Relaxed structures from a DFT study of O at the coincidence interface of Cu(111) with W(110)

They can include metastable forms and reference structures, such as a clean host or a free molecule. Learned potentials proposed many of the starting structures, and made any amorphous part.

A slab (Cu120OW64), relaxed in r2SCAN with the first 36 atoms held:
185
Lattice="0 8.7579 0 -12.641 0 0 0 0 32.29" pbc="T T F"
W -1.585 0.018 13.183
W -6.325 2.131 13.22
W -9.49 2.154 13.227
W -3.163 2.186 13.208
W -0.008 2.207 13.183
W -7.908 4.32 13.22
W -4.744 4.343 13.227
W -11.07 4.376 13.208
W -1.585 4.397 13.183
W -9.49 6.533 13.227
W -6.325 6.51 13.22
W -3.163 6.565 13.208
W -0.008 6.586 13.183
W -7.908 8.699 13.22
W -4.744 8.722 13.227
W -11.07 8.755 13.208
Cu -0.149 0.766 15.385
Cu -2.719 0.875 15.448
Cu -1.443 2.955 15.385
Cu -11.514 3.065 15.448
Cu -0.149 5.145 15.385
Cu -2.719 5.254 15.448
Cu -1.443 7.334 15.385
Cu -11.514 7.444 15.448
Cu -10.264 1.044 15.509
Cu -5.218 1.21 15.499
Cu -7.754 1.314 15.452
Cu -3.969 3.233 15.509
Cu -9.015 3.4 15.499
Cu -6.479 3.503 15.452
Cu -10.264 5.423 15.509
Cu -5.218 5.589 15.499
Cu -7.754 5.693 15.452
Cu -3.969 7.612 15.509
Cu -9.015 7.779 15.499
Cu -6.479 7.882 15.452
O -7.908 3.758 5.265
W -9.488 4.375 6.441
W -6.334 4.374 6.445
W -7.91 2.123 6.487
W -11.079 2.174 6.516
W -4.742 2.173 6.519
W -1.592 2.177 6.499
W -3.177 4.369 6.499
W -0.003 4.37 6.495
W -11.072 6.544 6.499
W -4.75 6.539 6.504
W -7.91 6.631 6.521
W -1.591 6.561 6.494
W -3.167 8.741 6.5
W -0.016 8.745 6.497
W -9.501 8.751 6.504
W -6.318 8.752 6.504
W -9.489 2.175 8.69
W -6.33 2.171 8.693
W -3.172 2.175 8.69
W -0.008 2.178 8.686
W -11.073 4.37 8.702
W -7.909 4.356 8.678
W -4.746 4.365 8.708
W -1.59 4.365 8.685
W -9.494 6.542 8.691
W -6.325 6.54 8.694
W -3.17 6.554 8.692
W -0.01 6.557 8.686
W -11.069 8.742 8.695
W -7.909 8.732 8.71
W -4.75 8.738 8.7
W -1.59 8.745 8.69
W -11.066 2.175 10.964
W -7.909 2.16 10.968
W -4.751 2.162 10.973
W -1.59 2.187 10.953
W -6.328 4.345 10.971
W -9.489 4.354 10.968
W -3.173 4.365 10.96
W -0.004 4.374 10.951
W -7.91 6.529 10.968
W -4.751 6.545 10.972
W -11.066 6.558 10.963
W -1.589 6.562 10.953
W -9.486 8.732 10.967
W -6.33 8.723 10.97
W -3.171 8.745 10.96
W -0.006 8.754 10.95
Cu -1.427 0.237 17.492
Cu -11.522 0.271 17.523
Cu -0.156 2.427 17.492
Cu -2.7 2.46 17.524
Cu -1.427 4.617 17.492
Cu -11.522 4.65 17.523
Cu -2.7 6.839 17.524
Cu -0.156 6.806 17.492
Cu -3.977 0.33 17.56
Cu -8.981 0.387 17.577
Cu -6.489 0.416 17.569
Cu -10.245 2.522 17.559
Cu -7.732 2.606 17.568
Cu -5.24 2.575 17.579
Cu -3.977 4.71 17.56
Cu -8.981 4.766 17.577
Cu -6.489 4.795 17.57
Cu -10.245 6.9 17.559
Cu -7.732 6.985 17.569
Cu -5.24 6.954 17.578
Cu -1.419 1.745 19.567
Cu -11.527 1.762 19.584
Cu -8.993 1.802 19.636
Cu -6.479 1.809 19.644
Cu -3.955 1.782 19.613
Cu -2.687 3.949 19.584
Cu -0.154 3.935 19.567
Cu -10.258 3.973 19.614
Cu -7.734 3.999 19.644
Cu -5.22 3.99 19.636
Cu -11.527 6.14 19.584
Cu -1.419 6.124 19.566
Cu -8.993 6.181 19.637
Cu -6.479 6.188 19.644
Cu -3.955 6.161 19.613
Cu -2.687 8.328 19.584
Cu -0.154 8.314 19.567
Cu -10.258 8.352 19.614
Cu -7.734 8.378 19.644
Cu -5.22 8.369 19.636
Cu -0.152 1.026 21.641
Cu -1.416 3.215 21.64
Cu -0.152 5.405 21.641
Cu -1.416 7.594 21.64
Cu -10.265 1.046 21.677
Cu -2.68 1.033 21.653
Cu -7.736 1.058 21.706
Cu -5.209 1.054 21.694
Cu -11.529 3.224 21.655
Cu -9 3.244 21.696
Cu -6.473 3.247 21.705
Cu -3.944 3.234 21.674
Cu -10.265 5.425 21.677
Cu -7.736 5.437 21.706
Cu -5.209 5.433 21.694
Cu -2.68 5.412 21.652
Cu -11.529 7.603 21.655
Cu -9 7.623 21.696
Cu -6.473 7.626 21.705
Cu -3.944 7.613 21.674
Cu -11.528 0.296 23.715
Cu -8.999 0.308 23.749
Cu -3.939 0.302 23.731
Cu -1.412 0.291 23.702
Cu -10.264 2.492 23.733
Cu -5.204 2.497 23.747
Cu -2.675 2.485 23.713
Cu -0.15 2.481 23.703
Cu -11.528 4.675 23.715
Cu -8.999 4.687 23.749
Cu -3.939 4.681 23.731
Cu -1.412 4.67 23.702
Cu -10.264 6.871 23.733
Cu -5.204 6.876 23.748
Cu -2.675 6.864 23.713
Cu -0.15 6.86 23.703
Cu -6.469 0.31 23.757
Cu -7.734 2.5 23.758
Cu -6.469 4.689 23.757
Cu -7.734 6.879 23.758
Cu -1.408 1.75 25.749
Cu -1.408 6.129 25.749
Cu -11.527 1.753 25.76
Cu -8.999 1.762 25.789
Cu -6.464 1.764 25.794
Cu -3.931 1.757 25.772
Cu -10.265 3.947 25.775
Cu -2.669 3.942 25.758
Cu -0.147 3.939 25.75
Cu -7.732 3.954 25.795
Cu -5.196 3.951 25.786
Cu -11.527 6.132 25.76
Cu -8.999 6.141 25.789
Cu -6.464 6.143 25.795
Cu -3.931 6.136 25.772
Cu -10.265 8.326 25.776
Cu -7.732 8.332 25.796
Cu -5.196 8.33 25.786
Cu -2.669 8.321 25.758
Cu -0.147 8.318 25.75

A slab (Cu120OW64), relaxed in r2SCAN with the first 36 atoms held:
185
Lattice="0 8.7579 0 -12.641 0 0 0 0 32.29" pbc="T T F"
W -1.585 0.018 13.183
W -6.325 2.131 13.22
W -9.49 2.154 13.227
W -3.163 2.186 13.208
W -0.008 2.207 13.183
W -7.908 4.32 13.22
W -4.744 4.343 13.227
W -11.07 4.376 13.208
W -1.585 4.397 13.183
W -9.49 6.533 13.227
W -6.325 6.51 13.22
W -3.163 6.565 13.208
W -0.008 6.586 13.183
W -7.908 8.699 13.22
W -4.744 8.722 13.227
W -11.07 8.755 13.208
Cu -0.149 0.766 15.385
Cu -2.719 0.875 15.448
Cu -1.443 2.955 15.385
Cu -11.514 3.065 15.448
Cu -0.149 5.145 15.385
Cu -2.719 5.254 15.448
Cu -1.443 7.334 15.385
Cu -11.514 7.444 15.448
Cu -10.264 1.044 15.509
Cu -5.218 1.21 15.499
Cu -7.754 1.314 15.452
Cu -3.969 3.233 15.509
Cu -9.015 3.4 15.499
Cu -6.479 3.503 15.452
Cu -10.264 5.423 15.509
Cu -5.218 5.589 15.499
Cu -7.754 5.693 15.452
Cu -3.969 7.612 15.509
Cu -9.015 7.779 15.499
Cu -6.479 7.882 15.452
O -0.013 2.775 5.259
W -11.071 2.159 6.438
W -1.592 2.159 6.436
W -7.917 2.163 6.505
W -4.75 2.164 6.503
W -9.479 4.358 6.521
W -6.332 4.355 6.508
W -3.186 4.359 6.515
W -0.01 4.41 6.477
W -11.057 6.54 6.5
W -7.903 6.545 6.507
W -4.76 6.549 6.504
W -1.606 6.538 6.495
W -9.485 8.748 6.503
W -6.333 8.729 6.504
W -0.01 8.66 6.511
W -3.177 8.751 6.501
W -9.485 2.163 8.708
W -6.332 2.168 8.699
W -3.178 2.168 8.703
W -0.011 2.177 8.665
W -11.069 4.358 8.684
W -7.912 4.355 8.699
W -4.751 4.357 8.696
W -1.592 4.362 8.68
W -9.49 6.549 8.701
W -6.331 6.545 8.704
W -3.173 6.553 8.694
W -0.01 6.558 8.697
W -11.064 8.749 8.685
W -7.909 8.734 8.7
W -4.753 8.736 8.699
W -1.597 8.751 8.681
W -0.007 0.002 10.947
W -1.591 2.186 10.949
W -0.007 4.371 10.946
W -1.589 6.566 10.949
W -11.066 2.178 10.959
W -7.912 2.157 10.972
W -4.748 2.167 10.97
W -6.329 4.343 10.975
W -9.489 4.358 10.973
W -3.17 4.37 10.964
W -7.91 6.535 10.972
W -4.75 6.544 10.97
W -11.069 6.558 10.958
W -9.489 8.732 10.972
W -6.33 8.727 10.975
W -3.17 8.744 10.963
Cu -1.43 0.248 17.494
Cu -11.527 0.282 17.525
Cu -0.159 2.439 17.495
Cu -2.704 2.47 17.525
Cu -1.43 4.628 17.494
Cu -11.527 4.66 17.525
Cu -2.704 6.849 17.525
Cu -0.16 6.817 17.494
Cu -3.981 0.339 17.56
Cu -8.985 0.395 17.577
Cu -6.493 0.423 17.569
Cu -10.249 2.53 17.56
Cu -7.736 2.613 17.568
Cu -5.245 2.583 17.578
Cu -3.981 4.718 17.56
Cu -8.985 4.774 17.577
Cu -6.493 4.802 17.569
Cu -10.249 6.909 17.56
Cu -7.736 6.992 17.569
Cu -5.245 6.962 17.578
Cu -11.533 1.776 19.586
Cu -9 1.816 19.637
Cu -6.486 1.822 19.643
Cu -3.961 1.796 19.613
Cu -1.425 1.76 19.569
Cu -10.265 3.987 19.615
Cu -7.741 4.012 19.644
Cu -5.227 4.004 19.636
Cu -2.693 3.964 19.585
Cu -0.16 3.951 19.569
Cu -1.425 6.14 19.569
Cu -11.534 6.155 19.586
Cu -9 6.195 19.637
Cu -6.486 6.201 19.644
Cu -3.962 6.175 19.613
Cu -2.693 8.343 19.585
Cu -0.16 8.33 19.569
Cu -10.265 8.366 19.615
Cu -7.741 8.391 19.644
Cu -5.227 8.383 19.636
Cu -0.16 1.044 21.644
Cu -1.424 3.234 21.642
Cu -0.16 5.423 21.643
Cu -1.424 7.612 21.642
Cu -10.273 1.064 21.678
Cu -7.745 1.075 21.706
Cu -5.218 1.071 21.694
Cu -2.688 1.051 21.654
Cu -11.537 3.242 21.657
Cu -9.008 3.262 21.697
Cu -6.482 3.264 21.705
Cu -3.953 3.252 21.675
Cu -10.273 5.443 21.678
Cu -5.218 5.45 21.694
Cu -2.688 5.43 21.654
Cu -7.745 5.454 21.706
Cu -11.537 7.621 21.657
Cu -9.008 7.641 21.697
Cu -6.482 7.643 21.705
Cu -3.953 7.63 21.674
Cu -11.537 0.315 23.718
Cu -3.949 0.32 23.732
Cu -1.421 0.31 23.705
Cu -10.273 2.511 23.734
Cu -5.213 2.515 23.748
Cu -2.684 2.503 23.715
Cu -0.159 2.5 23.706
Cu -11.537 4.694 23.717
Cu -3.949 4.699 23.732
Cu -1.421 4.689 23.705
Cu -10.273 6.89 23.735
Cu -5.213 6.894 23.748
Cu -2.684 6.882 23.715
Cu -0.159 6.879 23.706
Cu -9.008 0.327 23.75
Cu -6.478 0.328 23.758
Cu -7.744 2.518 23.759
Cu -9.008 4.706 23.75
Cu -6.478 4.707 23.758
Cu -7.744 6.897 23.759
Cu -11.536 1.772 25.763
Cu -9.008 1.78 25.79
Cu -6.473 1.782 25.795
Cu -3.94 1.775 25.773
Cu -1.417 1.768 25.752
Cu -10.273 3.966 25.777
Cu -7.741 3.972 25.796
Cu -5.206 3.969 25.787
Cu -2.678 3.96 25.759
Cu -0.156 3.958 25.753
Cu -1.417 6.147 25.752
Cu -11.536 6.151 25.763
Cu -9.008 6.159 25.79
Cu -6.473 6.161 25.795
Cu -3.94 6.154 25.773
Cu -10.273 8.345 25.777
Cu -5.206 8.348 25.787
Cu -2.678 8.339 25.759
Cu -0.156 8.337 25.753
Cu -7.741 8.351 25.796

A slab (Cu120OW64), relaxed in r2SCAN with the first 36 atoms held:
185
Lattice="0 8.7579 0 -12.641 0 0 0 0 32.29" pbc="T T F"
W -1.585 0.018 13.183
W -6.325 2.131 13.22
W -9.49 2.154 13.227
W -3.163 2.186 13.208
W -0.008 2.207 13.183
W -7.908 4.32 13.22
W -4.744 4.343 13.227
W -11.07 4.376 13.208
W -1.585 4.397 13.183
W -9.49 6.533 13.227
W -6.325 6.51 13.22
W -3.163 6.565 13.208
W -0.008 6.586 13.183
W -7.908 8.699 13.22
W -4.744 8.722 13.227
W -11.07 8.755 13.208
Cu -0.149 0.766 15.385
Cu -2.719 0.875 15.448
Cu -1.443 2.955 15.385
Cu -11.514 3.065 15.448
Cu -0.149 5.145 15.385
Cu -2.719 5.254 15.448
Cu -1.443 7.334 15.385
Cu -11.514 7.444 15.448
Cu -10.264 1.044 15.509
Cu -5.218 1.21 15.499
Cu -7.754 1.314 15.452
Cu -3.969 3.233 15.509
Cu -9.015 3.4 15.499
Cu -6.479 3.503 15.452
Cu -10.264 5.423 15.509
Cu -5.218 5.589 15.499
Cu -7.754 5.693 15.452
Cu -3.969 7.612 15.509
Cu -9.015 7.779 15.499
Cu -6.479 7.882 15.452
W -11.065 2.17 6.5
W -7.907 2.165 6.506
W -4.749 2.167 6.504
W -1.588 2.172 6.496
W -9.485 4.357 6.504
W -6.329 4.354 6.506
W -3.17 4.36 6.5
W -0.006 4.362 6.496
W -11.065 6.55 6.5
W -7.907 6.544 6.506
W -4.75 6.546 6.504
W -1.588 6.551 6.496
W -9.485 8.736 6.504
W -6.329 8.733 6.506
W -3.17 8.739 6.5
W -0.006 8.741 6.496
W -9.486 2.167 8.699
W -6.328 2.164 8.701
W -3.169 2.171 8.693
W -0.006 2.174 8.687
W -11.066 4.361 8.693
W -7.907 4.354 8.701
W -4.748 4.357 8.698
W -1.588 4.364 8.687
W -9.486 6.546 8.698
W -6.328 6.543 8.701
W -3.169 6.55 8.693
W -0.006 6.553 8.687
W -11.066 8.74 8.693
W -7.907 8.732 8.701
W -4.748 8.735 8.698
W -1.588 8.743 8.687
W -11.065 2.176 10.961
W -7.907 2.154 10.973
W -4.748 2.163 10.97
W -1.588 2.185 10.951
W -6.327 4.343 10.973
W -9.486 4.353 10.97
W -3.169 4.365 10.961
W -0.005 4.375 10.951
W -7.907 6.533 10.973
W -4.748 6.542 10.97
W -11.065 6.555 10.961
W -1.588 6.564 10.951
W -9.486 8.732 10.971
W -6.327 8.722 10.973
W -3.169 8.744 10.961
W -0.005 8.753 10.951
Cu -1.433 0.25 17.492
Cu -11.53 0.287 17.524
Cu -0.162 2.442 17.494
Cu -2.708 2.471 17.522
Cu -1.435 4.629 17.494
Cu -11.53 4.666 17.526
Cu -2.708 6.849 17.524
Cu -0.162 6.821 17.491
Cu -3.987 0.341 17.557
Cu -8.991 0.4 17.578
Cu -6.501 0.429 17.567
Cu -10.254 2.535 17.561
Cu -7.743 2.618 17.57
Cu -5.252 2.586 17.575
Cu -3.987 4.719 17.559
Cu -8.992 4.779 17.58
Cu -6.501 4.807 17.569
Cu -10.253 6.914 17.56
Cu -7.744 6.997 17.57
Cu -5.253 6.965 17.574
Cu -11.54 1.785 19.589
Cu -9.009 1.824 19.642
Cu -6.498 1.831 19.645
Cu -3.973 1.802 19.606
Cu -1.434 1.767 19.563
Cu -10.274 3.995 19.618
Cu -7.752 4.02 19.647
Cu -5.241 4.011 19.633
Cu -2.703 3.97 19.583
Cu -0.167 3.958 19.568
Cu -1.43 6.146 19.564
Cu -11.54 6.164 19.587
Cu -9.009 6.205 19.643
Cu -6.499 6.209 19.644
Cu -3.976 6.18 19.607
Cu -2.702 8.35 19.575
Cu -0.167 8.335 19.566
Cu -10.273 8.376 19.615
Cu -7.751 8.402 19.644
Cu -5.239 8.388 19.63
Cu -2.7 1.061 21.642
Cu -0.172 1.053 21.636
Cu -1.434 3.242 21.635
Cu -2.701 5.441 21.64
Cu -0.164 5.429 21.645
Cu -1.437 7.622 21.629
Cu -10.284 1.073 21.685
Cu -7.76 1.085 21.713
Cu -5.231 1.079 21.687
Cu -11.546 3.249 21.662
Cu -9.022 3.268 21.706
Cu -6.499 3.271 21.711
Cu -3.97 3.261 21.666
Cu -10.284 5.446 21.681
Cu -7.76 5.457 21.71
Cu -5.24 5.455 21.695
Cu -11.545 7.629 21.656
Cu -3.965 7.64 21.661
Cu -9.02 7.656 21.706
Cu -6.498 7.651 21.704
Cu -11.553 0.325 23.709
Cu -3.961 0.337 23.719
Cu -1.441 0.327 23.691
Cu -5.227 2.531 23.741
Cu -2.701 2.522 23.701
Cu -0.177 2.515 23.697
Cu -11.541 4.696 23.744
Cu -3.961 4.72 23.714
Cu -1.441 4.709 23.687
Cu -10.291 6.891 23.723
Cu -7.756 6.897 23.747
Cu -5.222 6.911 23.732
Cu -2.7 6.901 23.701
Cu -0.183 6.896 23.689
Cu -6.494 0.339 23.75
Cu -9.024 0.352 23.78
Cu -10.286 2.523 23.758
Cu -7.763 2.53 23.784
Cu -9.025 4.706 23.771
Cu -6.507 4.709 23.786
Cu -11.605 1.762 25.739
Cu -1.451 1.785 25.743
Cu -2.699 3.98 25.747
Cu -0.21 3.98 25.736
Cu -11.584 6.182 25.746
Cu -1.45 6.168 25.742
Cu -0.192 8.348 25.745
Cu -2.698 8.357 25.748
Cu -6.442 1.772 25.774
Cu -3.947 1.792 25.766
Cu -5.193 3.99 25.773
Cu -9.027 6.21 25.765
Cu -6.464 6.192 25.782
Cu -3.949 6.175 25.764
Cu -10.311 8.342 25.764
Cu -7.742 8.346 25.783
Cu -5.209 8.358 25.78
Cu -9.027 1.711 25.883
Cu -10.374 4.019 25.87
Cu -7.682 4.025 25.889
O -9.035 3.26 26.93

A slab (Cu119OW64), relaxed in r2SCAN with the first 36 atoms held:
184
Lattice="0 8.7579 0 -12.641 0 0 0 0 32.29" pbc="T T F"
W -1.585 0.018 13.183
W -6.325 2.131 13.22
W -9.49 2.154 13.227
W -3.163 2.186 13.208
W -0.008 2.207 13.183
W -7.908 4.32 13.22
W -4.744 4.343 13.227
W -11.07 4.376 13.208
W -1.585 4.397 13.183
W -9.49 6.533 13.227
W -6.325 6.51 13.22
W -3.163 6.565 13.208
W -0.008 6.586 13.183
W -7.908 8.699 13.22
W -4.744 8.722 13.227
W -11.07 8.755 13.208
Cu -0.149 0.766 15.385
Cu -2.719 0.875 15.448
Cu -1.443 2.955 15.385
Cu -11.514 3.065 15.448
Cu -0.149 5.145 15.385
Cu -2.719 5.254 15.448
Cu -1.443 7.334 15.385
Cu -11.514 7.444 15.448
Cu -10.264 1.044 15.509
Cu -5.218 1.21 15.499
Cu -7.754 1.314 15.452
Cu -3.969 3.233 15.509
Cu -9.015 3.4 15.499
Cu -6.479 3.503 15.452
Cu -10.264 5.423 15.509
Cu -5.218 5.589 15.499
Cu -7.754 5.693 15.452
Cu -3.969 7.612 15.509
Cu -9.015 7.779 15.499
Cu -6.479 7.882 15.452
O -4.75 3.755 5.262
W -6.326 4.375 6.443
W -3.173 4.379 6.438
W -3.156 -0.001 6.497
W -4.75 2.124 6.485
W -11.066 2.176 6.502
W -7.918 2.169 6.522
W -1.576 2.178 6.511
W -9.479 4.365 6.502
W -0.011 4.371 6.495
W -7.911 6.539 6.504
W -1.586 6.544 6.496
W -11.065 6.559 6.498
W -4.75 6.633 6.52
W -9.493 8.74 6.504
W -6.341 8.75 6.505
W 0.001 8.743 6.496
W -9.485 2.171 8.697
W -6.329 2.172 8.692
W -3.168 2.178 8.683
W -0.007 2.178 8.685
W -11.066 4.362 8.69
W -7.911 4.363 8.71
W -4.748 4.359 8.676
W -1.583 4.373 8.696
W -9.487 6.55 8.697
W -6.334 6.54 8.694
W -3.163 6.547 8.685
W -0.006 6.557 8.687
W -11.066 8.743 8.695
W -7.907 8.735 8.703
W -4.748 8.736 8.708
W -1.587 8.745 8.689
W -11.065 2.179 10.963
W -7.907 2.152 10.976
W -4.748 2.17 10.965
W -1.589 2.184 10.954
W -6.328 4.345 10.97
W -9.484 4.353 10.97
W -3.168 4.367 10.958
W -0.007 4.374 10.95
W -7.906 6.536 10.975
W -4.748 6.539 10.965
W -11.065 6.554 10.963
W -1.589 6.566 10.953
W -9.486 8.733 10.97
W -6.326 8.723 10.97
W -3.17 8.745 10.958
W -0.006 8.754 10.95
Cu -11.531 0.289 17.524
Cu -1.435 0.258 17.495
Cu -0.165 2.447 17.494
Cu -2.709 2.48 17.526
Cu -1.437 4.636 17.495
Cu -11.532 4.668 17.526
Cu -0.165 6.825 17.494
Cu -2.709 6.857 17.526
Cu -3.986 0.348 17.56
Cu -8.989 0.402 17.576
Cu -6.498 0.432 17.569
Cu -10.254 2.537 17.558
Cu -7.741 2.621 17.569
Cu -5.25 2.593 17.579
Cu -3.986 4.726 17.562
Cu -8.988 4.781 17.577
Cu -6.497 4.809 17.572
Cu -10.254 6.915 17.559
Cu -7.74 6.999 17.569
Cu -5.25 6.97 17.578
Cu -11.544 1.79 19.584
Cu -9.01 1.829 19.635
Cu -6.496 1.841 19.646
Cu -3.972 1.813 19.616
Cu -1.435 1.776 19.567
Cu -10.273 4.001 19.613
Cu -7.748 4.026 19.649
Cu -5.237 4.019 19.645
Cu -2.705 3.98 19.59
Cu -0.172 3.966 19.569
Cu -11.543 6.169 19.586
Cu -9.007 6.207 19.637
Cu -6.494 6.216 19.648
Cu -3.973 6.191 19.616
Cu -1.436 6.154 19.57
Cu -0.17 8.344 19.568
Cu -10.275 8.379 19.613
Cu -7.749 8.406 19.644
Cu -5.237 8.4 19.635
Cu -2.704 8.359 19.585
Cu -0.174 1.062 21.64
Cu -1.439 3.252 21.641
Cu -0.176 5.442 21.642
Cu -1.439 7.63 21.639
Cu -10.288 1.082 21.674
Cu -7.76 1.097 21.704
Cu -5.232 1.097 21.695
Cu -2.7 1.073 21.651
Cu -11.551 3.261 21.651
Cu -9.021 3.278 21.697
Cu -6.492 3.285 21.72
Cu -3.97 3.271 21.687
Cu -2.707 5.447 21.656
Cu -10.284 5.46 21.677
Cu -7.752 5.469 21.711
Cu -5.231 5.465 21.706
Cu -11.551 7.638 21.654
Cu -9.02 7.658 21.692
Cu -6.494 7.663 21.705
Cu -3.969 7.651 21.674
Cu -11.555 0.339 23.713
Cu -9.026 0.35 23.744
Cu -3.969 0.346 23.721
Cu -1.439 0.332 23.699
Cu -6.492 0.356 23.748
Cu -10.29 2.534 23.728
Cu -2.71 2.531 23.716
Cu -0.176 2.522 23.699
Cu -11.554 4.716 23.714
Cu -9.023 4.733 23.744
Cu -1.44 4.715 23.697
Cu -10.292 6.914 23.73
Cu -5.232 6.908 23.749
Cu -2.703 6.904 23.708
Cu -0.175 6.903 23.702
Cu -7.752 2.548 23.761
Cu -5.23 2.561 23.788
Cu -6.473 4.718 23.803
Cu -3.983 4.712 23.767
Cu -7.761 6.92 23.752
Cu -3.944 1.778 25.743
Cu -1.433 1.794 25.749
Cu -2.67 3.985 25.729
Cu -3.953 6.201 25.744
Cu -1.438 6.174 25.748
Cu -0.175 8.365 25.748
Cu -11.557 1.8 25.757
Cu -9.034 1.808 25.787
Cu -6.508 1.79 25.766
Cu -10.304 3.996 25.776
Cu -7.795 4 25.771
Cu -0.169 3.987 25.752
Cu -11.558 6.18 25.759
Cu -9.032 6.189 25.788
Cu -6.509 6.215 25.769
Cu -10.297 8.373 25.772
Cu -7.773 8.38 25.797
Cu -5.227 8.378 25.783
Cu -2.689 8.364 25.76

A slab (Cu120OW64), relaxed in r2SCAN with the first 36 atoms held:
185
Lattice="0 8.7579 0 -12.641 0 0 0 0 32.29" pbc="T T F"
W -1.585 0.018 13.183
W -6.325 2.131 13.22
W -9.49 2.154 13.227
W -3.163 2.186 13.208
W -0.008 2.207 13.183
W -7.908 4.32 13.22
W -4.744 4.343 13.227
W -11.07 4.376 13.208
W -1.585 4.397 13.183
W -9.49 6.533 13.227
W -6.325 6.51 13.22
W -3.163 6.565 13.208
W -0.008 6.586 13.183
W -7.908 8.699 13.22
W -4.744 8.722 13.227
W -11.07 8.755 13.208
Cu -0.149 0.766 15.385
Cu -2.719 0.875 15.448
Cu -1.443 2.955 15.385
Cu -11.514 3.065 15.448
Cu -0.149 5.145 15.385
Cu -2.719 5.254 15.448
Cu -1.443 7.334 15.385
Cu -11.514 7.444 15.448
Cu -10.264 1.044 15.509
Cu -5.218 1.21 15.499
Cu -7.754 1.314 15.452
Cu -3.969 3.233 15.509
Cu -9.015 3.4 15.499
Cu -6.479 3.503 15.452
Cu -10.264 5.423 15.509
Cu -5.218 5.589 15.499
Cu -7.754 5.693 15.452
Cu -3.969 7.612 15.509
Cu -9.015 7.779 15.499
Cu -6.479 7.882 15.452
W -11.065 2.171 6.5
W -7.907 2.165 6.506
W -4.749 2.167 6.504
W -1.588 2.172 6.496
W -9.485 4.357 6.504
W -6.329 4.354 6.506
W -3.169 4.36 6.5
W -0.005 4.362 6.496
W -11.065 6.549 6.5
W -7.907 6.544 6.506
W -4.75 6.546 6.504
W -1.588 6.551 6.496
W -9.485 8.736 6.504
W -6.329 8.733 6.506
W -3.169 8.739 6.5
W -0.005 8.741 6.496
W -9.486 2.167 8.699
W -6.328 2.164 8.701
W -3.168 2.171 8.693
W -0.006 2.175 8.688
W -11.066 4.361 8.693
W -7.907 4.354 8.701
W -4.748 4.356 8.699
W -1.588 4.364 8.687
W -9.486 6.546 8.699
W -6.328 6.543 8.701
W -3.168 6.55 8.693
W -0.006 6.553 8.688
W -11.066 8.74 8.693
W -7.907 8.732 8.701
W -4.748 8.735 8.699
W -1.587 8.743 8.688
W -11.065 2.176 10.961
W -7.907 2.154 10.973
W -4.748 2.164 10.97
W -1.588 2.185 10.951
W -6.327 4.343 10.973
W -9.486 4.353 10.97
W -3.169 4.365 10.961
W -0.005 4.374 10.951
W -7.907 6.533 10.973
W -4.748 6.542 10.97
W -11.065 6.555 10.961
W -1.588 6.564 10.951
W -9.486 8.732 10.97
W -6.327 8.722 10.973
W -3.169 8.744 10.961
W -0.005 8.753 10.951
Cu -11.531 0.284 17.524
Cu -1.434 0.251 17.493
Cu -0.164 2.44 17.491
Cu -2.711 2.473 17.524
Cu -1.435 4.63 17.492
Cu -11.531 4.663 17.523
Cu -0.163 6.82 17.492
Cu -2.71 6.852 17.524
Cu -3.987 0.343 17.559
Cu -8.988 0.4 17.576
Cu -6.498 0.429 17.571
Cu -10.251 2.534 17.56
Cu -7.74 2.618 17.57
Cu -5.251 2.588 17.578
Cu -3.987 4.722 17.557
Cu -8.989 4.779 17.575
Cu -6.498 4.809 17.57
Cu -10.252 6.912 17.558
Cu -7.741 6.998 17.569
Cu -5.25 6.968 17.578
Cu -11.541 1.783 19.581
Cu -9.006 1.823 19.639
Cu -3.975 1.804 19.615
Cu -1.436 1.768 19.565
Cu -10.272 3.996 19.612
Cu -7.749 4.023 19.643
Cu -5.238 4.014 19.634
Cu -2.705 3.972 19.582
Cu -0.17 3.957 19.564
Cu -1.436 6.147 19.563
Cu -11.541 6.163 19.581
Cu -9.007 6.203 19.635
Cu -6.495 6.215 19.649
Cu -3.973 6.183 19.611
Cu -0.17 8.336 19.567
Cu -10.272 8.374 19.611
Cu -7.749 8.402 19.65
Cu -5.238 8.393 19.641
Cu -2.705 8.351 19.582
Cu -6.495 1.832 19.651
Cu -0.173 1.056 21.633
Cu -1.441 3.243 21.634
Cu -11.546 3.251 21.649
Cu -2.703 5.441 21.647
Cu -0.173 5.434 21.632
Cu -11.548 7.631 21.65
Cu -1.439 7.623 21.635
Cu -10.28 1.069 21.676
Cu -7.756 1.083 21.721
Cu -5.232 1.079 21.709
Cu -2.707 1.057 21.652
Cu -9.014 3.27 21.694
Cu -6.494 3.276 21.707
Cu -3.973 3.26 21.672
Cu -10.284 5.453 21.671
Cu -7.758 5.466 21.709
Cu -5.231 5.463 21.696
Cu -9.02 7.649 21.695
Cu -3.968 7.639 21.673
Cu -6.495 7.653 21.722
Cu -11.558 0.335 23.703
Cu -1.435 0.329 23.69
Cu -10.287 2.522 23.722
Cu -2.705 2.514 23.703
Cu -0.176 2.521 23.691
Cu -11.556 4.71 23.706
Cu -9.032 4.718 23.735
Cu -6.495 4.729 23.748
Cu -3.96 4.71 23.716
Cu -1.436 4.705 23.693
Cu -10.299 6.904 23.724
Cu -2.693 6.896 23.704
Cu -0.176 6.897 23.697
Cu -9.018 0.329 23.769
Cu -6.495 0.34 23.787
Cu -3.974 0.323 23.751
Cu -7.747 2.527 23.776
Cu -5.244 2.524 23.765
Cu -7.768 6.921 23.779
Cu -5.224 6.918 23.769
Cu -1.427 1.785 25.739
Cu -2.687 3.982 25.75
Cu -0.178 3.971 25.744
Cu -1.425 6.157 25.746
Cu -2.67 8.347 25.743
Cu -0.178 8.352 25.743
Cu -11.568 1.788 25.751
Cu -9.077 1.822 25.774
Cu -3.916 1.816 25.757
Cu -10.307 3.987 25.767
Cu -7.773 4.008 25.778
Cu -5.217 4.005 25.769
Cu -6.494 6.146 25.784
Cu -11.571 6.16 25.757
Cu -9.058 6.165 25.775
Cu -3.933 6.16 25.757
Cu -10.324 8.352 25.761
Cu -6.495 1.872 25.905
Cu -7.837 8.332 25.905
Cu -5.154 8.331 25.894
O -6.491 0.327 26.968
